Simulation summary

crystal	space group	case	theory	remark	result
clean W(110) surface	-	reaction HfI4 → HfI3* + I* at a full inhibitor layer of butanethiol (bound by BuSH → C4H9* + S* + ½ H2; 2.7 per nm²), 1.48 nm² surface unit cell, gas-phase pressure of 10 Pa	transition-state theory on r2SCAN+rVV10	not checked against measurements; from a constrained structure, not a true saddle; the inhibitors move aside, over an unknown barrier; the top may be a constrained point on the way into the layer; with estimated vibrations	Arrhenius activation energy of the reaction from the adsorbed state (250 °C) 0.53 eV; log10 of the prefactor of the reaction from the adsorbed state in s⁻¹ (250 °C) 12.2; log10 of the rate constant of the reaction from the adsorbed state in s⁻¹ (250 °C) 7.2; log10 of the reverse rate constant in s⁻¹ (250 °C) 0.0; log10 of the forward rate per site in s⁻¹, ignoring the reverse reaction (250 °C) -1.0
amorphous 2:2:1 indium-gallium-zinc oxide	-	O atom (bonded to 2 In and 2 Zn; 3.03 Å from the defect) at interstitial H (charge -1; as a hydroxyl; nearest metals In at 2.6 Å, In at 2.6 Å, In at 2.8 Å, Zn at 3.1 Å and In at 3.2 Å)	HSE06 on r2SCAN geometries	such values missed their lab check; a learned potential made the glass; metals trap two of the electrons, and in HSE06 such forms are almost never as stable as charge +1; includes a lasting rearrangement of the glass	quadrupole coupling C_Q of ¹⁷O 3.49 MHz
gas-phase reaction SiCl3(CH2CH2CH3) + cyclo[OSiH2OSiH2] → SiCl2(CH2CH2CH3)(OSiH2OSiH2Cl)	-	second reactant: a molecular model of a siloxane ring of two Si; surface modeled: silica	PW6B95-D3(BJ)//ωB97X-D3(BJ)	not checked against measurements	activation enthalpy at 298 K (from separated reactants, singlet path) 26.7 kJ/mol
clean TiN(100)	-	HfCl4 adsorbed on a full inhibitor layer of butanethiol (bound by BuSH → C4H9S* + ½ H2; 5.6 per nm²), less one molecule per cell,, 1.78 nm² surface unit cell, gas-phase pressure of 10 Pa	transition-state theory on optB88-vdW//r2SCAN+rVV10	not checked against measurements; the reference layer relaxed to a lower form; with estimated vibrations	log10 of the equilibrium fractional coverage by the intact molecule, ignoring reactions (250 °C) -9.2
Co	#194	brittle cleavage along a (0001) sheet of Cd solutes occupying Co lattice sites, 1 Cd per 4 primitive in-plane unit cells (planar density 4.78 × 10¹⁴ cm⁻²), electrically neutral cell, fracture plane between layers initially 1.98 Å apart	GGA-PBEsol	-	rigid separation energy (at a rigid opening of 0.25 Å) 0.368 J/m²; rigid separation energy (at a rigid opening of 0.45 Å) 0.934 J/m²; rigid separation energy (at a rigid opening of 0.53 Å) 1.179 J/m²; rigid separation energy (at a rigid opening of 0.65 Å) 1.547 J/m²; rigid separation energy (at a rigid opening of 0.9 Å) 2.244 J/m²; rigid separation energy (at a rigid opening of 1.4 Å) 3.248 J/m²
clean Ru(0001) surface	-	tricarbonyl(trimethylenemethane)ruthenium adsorbed on a full inhibitor layer of benzenethiol (bound by PhSH → C6H5* + S* + ½ H2; 1.9 per nm²), 1.57 nm² surface unit cell, gas-phase pressure of 10 Pa	transition-state theory on rev-vdW-DF2//r2SCAN+rVV10	not checked against measurements; it binds more strongly between the inhibitors; rates may be too high at low temperature; with estimated vibrations	log10 of the equilibrium fractional coverage by the intact molecule, ignoring reactions (250 °C) -9.4
a-Si3N4 surface bearing 4.3 NH2 groups and 4.3 NH groups per nm²	-	(cyclopentadienyl)trimethoxohafnium adsorbed, 1.16 nm² surface unit cell, gas-phase pressure of 10 Pa	transition-state theory on optB88-vdW//r2SCAN+rVV10	not checked against measurements; one patch of a glass that a learned potential made; the slab has a lower form	log10 of the equilibrium fractional coverage by the intact molecule, ignoring reactions (250 °C) -7.1
reaction Rh(EtCp)* → Rh* + (EtCp)* on Rh(211)	-	-	harmonic transition-state theory on rev-vdW-DF2	this method missed its lab check on barriers; an earlier saddle may be higher	log10 of the forward rate constant in s⁻¹ (200 °C) 6.5; log10 of the forward rate constant in s⁻¹ (300 °C) 7.6; log10 of the forward rate constant in s⁻¹ (400 °C) 8.4; log10 of the backward rate constant in s⁻¹ (300 °C, per site at unit coverages) 8.5
the reaction CH3CH2CH2C* → CH3CH2CHC* + H* on Ru/Si-terminated CsCl-type RuSi(110)	-	-	harmonic transition-state theory on rev-vdW-DF2	this method missed its lab check on barriers	log10 of the forward rate constant in s⁻¹ (200 °C) 10.4; log10 of the forward rate constant in s⁻¹ (300 °C) 10.8; log10 of the forward rate constant in s⁻¹ (400 °C) 11.1; log10 of the backward rate constant in s⁻¹ (300 °C, per site at unit coverages) 9.2
single Ge-for-Cu substitution in the uppermost atomic plane of Cu(111)	-	-	rev-vdW-DF2	-	height of Ge above the clean surface's top atoms 0.30 Å; displacement of Ge from the lattice site 0.30 Å; distance from Ge to the nearest Cu 2.57 Å; Bader charge of Ge -0.01 e; largest displacement of a host atom 0.02 Å
intermediate of the gas-phase oxidative addition Ir(EtCp) + CH4 → IrH(EtCp)(CH3)	-	triplet electronic state, with both the bonds the reaction breaks and those it forms	r2SCAN-D4//ωB97X-D3(BJ)	not checked against measurements; strong spin-orbit coupling is left out	enthalpy at 298 K relative to the separated reactants -76.8 kJ/mol
amorphous Ga-Zn oxide (Ga:Zn = 1:2)	-	Ga atom (bonded to 4 O; 3.80 Å from the defect) (the lower in coupling of 2 such) at an O vacancy holding one H (charge -1; as H on metal; the missing O was bonded to 4 Zn; nearest metals Zn at 1.6 Å, Zn at 1.8 Å, Zn at 1.9 Å, Zn at 2.1 Å and Zn at 2.9 Å)	LAK on r2SCAN geometries	such values missed their lab check; a learned potential made the glass; it may ionize in a larger cell; metals trap two of the electrons, and in HSE06 such forms are almost never as stable as charge +1	quadrupole coupling C_Q of ⁷¹Ga -11.2 MHz
conversion of Ni(CH3C(O)CHC(CH2)O)(acac)* to Ni(acac)* plus CH3C(O)CHC(CH2)O* on a NiSi(111) slab with a mixed Ni/Si top layer	-	acac: acetylacetonate	harmonic transition-state theory on rev-vdW-DF2	this method missed its lab check on barriers; the surface itself rearranges; close to its periodic image, so may depend on the cell's size; the barrier may be too low, as DFT didn't follow the whole path	log10 of the backward rate constant in s⁻¹ (300 °C, per site at unit coverages) -1.1
(11-27) TB in WC-type TaN	-	-	RPBE	not checked against measurements	grain boundary energy 2.438 J/m²
gaseous 2-C5F8	-	name: octafluoro-2-pentyne	PBE0-D3(BJ)//ωB97X-D3(BJ)	-	vertical ionization energy 12.18 eV; adiabatic ionization energy 11.39 eV
splitting of a free SiBr2I2 molecule into neutral SiBr2I and I fragments	-	-	r2SCAN-D4//ωB97X-D3(BJ)	not checked against measurements	bond dissociation energy at 0 K 2.76 eV